compound  space group  system  functional  result
ZrTiO4  P21212  -  MS2  harmonic average of the effective mass of holes over crystal directions 1.612 m_e
tetragonal MgZnSnSe4  No. 82  [001], [100] shear strain component = +1.5%  PBEsol  harmonic average of the effective mass of holes over crystal directions 0.373 m_e; energy relative to the unstrained structure 0.463 meV atom⁻¹; shear stress 0.373 GPa